Calculated properties

r²SCAN+rVV10 run on InSr4As3Te (space group Pbam), V_Te^×, Te-rich limit finished: formation energy = 4.39 eV
r²SCAN run on Au4PtBa (space group P-6m2), V_Pt^×, Pt-rich limit finished: formation energy = 0.54 eV
r²SCAN run on HfScN2 (space group P-3m1), V_N^×, N-rich limit finished: formation energy = 4.64 eV
r²SCAN run on Nb7Ba8O24 (space group P3m1), V_O^×, O-rich limit finished: formation energy = 4.86 eV
r²SCAN+rVV10 run on MoLiSe2 (space group P-1), V_Se^×, Se-rich limit finished: formation energy = 3.21 eV
r²SCAN run on Zr15YO12N13 (space group R3), V_N^×, N-rich limit finished: formation energy = 2.26 eV
r²SCAN run on chromium germanium carbide (space group Cmcm), V_Ge^×, Ge-rich limit finished: formation energy = -0.81 eV
r²SCAN+rVV10 run on AgAlTe2 (space group I-42d), neutral Al vacancy, Al-rich finished: formation energy = 3.29 eV
r²SCAN run on Bi4Ge3O12 (space group I-43d), neutral Bi vacancy, Bi-rich finished: formation energy = 8.00 eV
HSE06 run on Be2ZnTe3 (space group Cc), V_Te^×, Te-rich limit finished: formation energy = 3.55 eV
r²SCAN run on β-NaFeO2-type zinc germanium nitride, V_N^×, N-rich limit finished: formation energy = 3.18 eV
r²SCAN run on AgKSe (space group P6_3/mmc), V_K^×, K-rich limit finished: formation energy = 2.56 eV
r²SCAN run on AlBiO4 (space group I4_1md), V_O^×, O-rich limit finished: formation energy = 1.54 eV
r²SCAN+rVV10 run on CuAu-ordered silver indium diselenide (space group P-4m2), V_Ag^×, Ag-rich limit finished: formation energy = 0.47 eV
r²SCAN run on ThSr2As2Se (space group P-3m1), V_Se^×, Se-rich limit finished: formation energy = 4.65 eV
r²SCAN run on thallium iridate (space group P3_121), V_O^×, O-rich limit finished: formation energy = 1.92 eV
r²SCAN+U run on TiAlLaSrO6 (space group R3), V_O^×, O-rich limit finished: formation energy = 6.65 eV
r²SCAN run on AlSc2N3 (space group C2/m), V_N^×, N-rich limit finished: formation energy = 3.65 eV
r²SCAN run on Hf2MgCaN4 (space group R-3m), V_N^×, N-rich limit finished: formation energy = 3.66 eV
r²SCAN run on TaZrCuS5 (space group Cmc2_1), V_Cu^×, Cu-rich limit finished: formation energy = 1.41 eV
r²SCAN run on rhombohedral BiAlO3 (space group R3c), neutral Bi vacancy, Bi-rich finished: formation energy = 6.54 eV
r²SCAN run on CaThGe3O9 (space group R-3), neutral O vacancy, O-rich finished: formation energy = 4.94 eV
r²SCAN run on NiZnBa2O5 (space group Amm2), V_O^×, O-rich limit finished: formation energy = 1.20 eV
PBEsol run on CaRh3Ga2 (space group P6/mmm), neutral Ca vacancy, Ca-rich finished: formation energy = 4.22 eV